Task: estimate the r2SCAN result for rhombohedral Li3Au28Zn18In7 in R3, No. 146.
Answer: net spin moment 0.00 μ_B/atom

Q: What does the study of a defect (r2SCAN+rVV10, along one configuration coordinate) give for P on S's site in LiZn2GaS4 in Pmn21?
A: The width of the acceptor-related luminescence band at room temperature is 0.42 eV and the defect Huang-Rhys factor S is 16.2.

Task: estimate the HSE06 result for Y4Ga2O9 in P21/c.
Answer: calculated band gap 5.36 eV

Q: What does r2SCAN give for monoclinic Hf5MoN6 in C2/m, No. 12?
A: The calculated density is 13.04 g cm⁻³, the E_hull (compound itself excluded from the hull) is 105 meV atom⁻¹, the energy of cohesion is 7.16 eV per atom and the Fermi-level density of states is 0.37 per eV per atom.

Task: estimate the r2SCAN result for trigonal Ba2Zr2Ru7 in P-3m1, No. 164.
Answer: calculated density 7.83 g cm⁻³ and energy of cohesion 5.40 eV per atom

Task: estimate the HSE06 result for monoclinic Pr3CBr5 in C2/m, No. 12 (remark: 4f levels left out).
Answer: calculated smallest direct band-gap energy Eg,dir 2.80 eV and calculated band gap with SOC 2.80 eV

Q: What does HSE06+D3 give for orthorhombic ordered W0.5Mo0.5Se2 in Pmma, No. 51?
A: The V/N is 19.2 A^3/atom.

Task: estimate the r2SCAN+rVV10 result for Ag15Cd8MoSi8Te8Se24 in P1.
Answer: shear modulus G 13 GPa and modulus of elasticity in tension 35 GPa

Q: What does r2SCAN+rVV10 give for monoclinic Cs18Br19 in P2/m, No. 10?
A: The V/N is 41.5 A^3/atom.

Task: estimate the r2SCAN result for rhombohedral SrCa2SiO5 in R3m, No. 160.
Answer: V/N 14.4 A^3/atom

Q: What does RPBE give for monoclinic ScMn31Si8B12(001) surface in Pm, No. 6?
A: The RPBE adsorption energy of N is -1.49 eV.

Task: estimate the r2SCAN+rVV10 result for monoclinic Fr6AlSb3 in P2_1/m, No. 11.
Answer: compression modulus 15 GPa

Q: What does r2SCAN give for monoclinic Sr11CaGdBi11Cu12S36 in Pm, No. 6?
A: The ΔEf is -1.12 eV per atom.

Q: What does r2SCAN give for triclinic BaAl2ZrO6 in P-1, No. 2?
A: The V/N is 14.1 A^3/atom.

Task: estimate the r2SCAN result for tetragonal W5B2S(001) surface in I4/mcm, No. 140.
Answer: E_surf 1.34 J m⁻²

Q: What does r2SCAN give for monoclinic LiTi3O4 in C2/m, No. 12?
A: The compression modulus is 214 GPa.

Task: estimate the r2SCAN result for monoclinic Al5O6 in P2_1/m, No. 11.
Answer: net spin moment 0.00 μ_B/atom

Q: What does r2SCAN give for a neutral cadmium-site vacancy in triclinic Li18Cd11Sn9AsHS39 in P1, No. 1 (Cd-rich)?
A: The defect formation enthalpy ΔHf is 0.53 eV.

Task: estimate the r2SCAN+U result for orthorhombic Ba16LaCu7NbTe7O48 in Cmmm, No. 65.
Answer: V/N 14.0 A^3/atom

Task: estimate the the study of a defect (r2SCAN, against HSE06's band edges) result for interstitial H in Li2Al2SiAs4 in Pnma.
Answer: defect formation energy at mid-gap under the most favorable growth conditions 1.30 eV

Q: What does r2SCAN give for monoclinic Lu2MnHf2N5 in C2/m, No. 12?
A: The maximum local magnetic moment is 4.02 μB, the magnetization is 0.00 T, the magnitude of the spin polarisation P at the Fermi energy is 0.00 % and the magnetic energy difference ΔE = E_other − EFM (lowest-energy other order) is -20 meV per magnetic atom.

Q: What does r2SCAN give for monoclinic Be2GaPN4 in P2, No. 3 (no spin)?
A: The V/N is 8.7 A^3/atom.

Task: estimate the PBEsol result for cubic ScPdSn in F-43m, No. 216.
Answer: calculated density 7.10 g cm⁻³, E_hull (compound itself excluded from the hull) 63 meV atom⁻¹ and Fermi-level density of states 0.99 per eV per atom

Q: What does r2SCAN0 give for orthorhombic Al16Hf6GeSiO40 in Pmm2, No. 25?
A: The calculated density is 5.53 g cm⁻³.

Q: What does r2SCAN give for tetragonal Pd2AuHg in P4/mmm, No. 123?
A: The calculated density is 15.06 g cm⁻³, the E_hull (compound itself excluded from the hull) is -14 meV atom⁻¹, the energy of cohesion is 3.23 eV per atom and the Fermi-level density of states is 0.23 per eV per atom.

Q: What does r2SCAN give for monoclinic CsKCuPO4 in P2_1/c, No. 14?
A: The net spin moment is 0.00 μ_B/atom.

Q: What does r2SCAN give for a neutral N vacancy in WC-type NbN in P-6m2 (N-rich)?
A: The defect formation enthalpy ΔHf is 4.69 eV.

Task: estimate the HSE06 result for monoclinic Si4O7S2 in C2, No. 5.
Answer: calculated smallest direct band-gap energy Eg,dir 3.31 eV

Task: estimate the HSE06 result for monoclinic W2Re3O2N8H5 in Cm, No. 8.
Answer: calculated band gap 1.12 eV

Q: What does r2SCAN+rVV10 give for orthorhombic KBa2AsO in Pnma, No. 62?
A: The V/N is 28.4 A^3/atom.

Q: What does r2SCAN+U give for monoclinic GeMoO4 in P2/c, No. 13?
A: The shear modulus G is 115 GPa and the modulus of elasticity in tension is 299 GPa.

Q: What does r2SCAN+rVV10 give for triclinic CrSiTeO8 in P-1, No. 2?
A: The shear modulus G is 23 GPa and the modulus of elasticity in tension is 55 GPa.